Calculated properties

r2SCAN+D3(BJ) gives C4H12Br6O4Ta2 [P-1] (remark: doubtful) a hole mass (harmonic mean over directions) of 5.797 m_e.

DFT (r2SCAN) predicts that Rb2K2AgAuP2 [Pm] has a calculated band gap of 1.3 eV.

DFT-PBEsol gives Zr6GeSb2 [P-62c] a formation energy of -0.7 eV/atom.

DFT (r2SCAN) predicts that elpasolite cesium sodium scandium chloride (remark: doubtful) has a hole mass (harmonic mean over directions) of 1.775 m_e.

PET-OMat-S (machine-learned potential) gives Co2FeGa [Fm-3m] a bulk modulus of 192 GPa.

MACE-MPA-0 (machine-learned potential) predicts that ordered In0.2Ga0.8P [Cm] has a shear modulus (Hill average) of 39.69 GPa, a Young's modulus (Hill average) of 101.6 GPa, a Poisson's ratio (Hill average) of 0.280, a Vickers hardness (empirical estimate) of 5.993 GPa, a longitudinal speed of sound in a polycrystal of 5.603 km/s and a transverse speed of sound in a polycrystal of 3.095 km/s.

DFT-PBEsol predicts that MoCu3 [Pmmn] has a density of 9.566 g/cm³, a mean distance to the nearest neighbour of 2.518 Å, a lattice constant a of 4.185 Å, a lattice constant b of 5.404 Å, a lattice constant c of 4.399 Å and a mean distance from the Mo site to its 12 nearest neighbours of 2.611 Å.

r2SCAN+rVV10 predicts that Zr2Hf2PtSe10 [P3m1] (uniaxially strained by -0.75% along [11-20]) has a mean transverse strain of 0.174 %.

DFT (r2SCAN) gives IrCu4Ag [P3m1] (uniaxially strained by +3% along [11-20]) a volume of 13 Å³/atom.

DFT (r2SCAN) gives U4B3C5 [Pmm2] (uniaxially strained by +1.2% along [100]) a lattice constant a of 3.272 Å, a lattice constant b of 3.629 Å, a lattice constant c of 11.79 Å, a density of 12.39 g/cm³, a mean distance to the nearest neighbour of 1.811 Å and a shortest distance from C to its first shell of neighbours of 1.478 Å.

hybrid DFT (HSE06) predicts that CaZnO2 [Pmmn] has a formation energy of -2.2 eV/atom.

DFT (r2SCAN) predicts that TiCoPtAl [I-4m2] has a volume of 14 Å³/atom.

SevenNet-0 (machine-learned potential) predicts that CaPtSb2 [P4/nmm] (remark: without LO-TO splitting) has a highest zone-center phonon frequency of 148 cm-1.

EV93 predicts that FeCdGe2As4 [I-4] has a net magnetic moment of 0.5 μB/atom.

MS-B86bl predicts that Mo5Ge3 [I4/mcm] (under 4 GPa) has a density of states within about 0.4 eV of the Fermi level of 0.646 states/eV per atom.

hybrid DFT (HSE06) gives RbAlP [C2/m] a mean electron effective mass of 0.45 m_e.